Crystal	Space group	System	Functional	Workfunction [eV]
Ir2Co3Ag	P3m1	(11-20)-oriented surface, 4.0-Å-thick slab	HSE06 hybrid DFT	4.46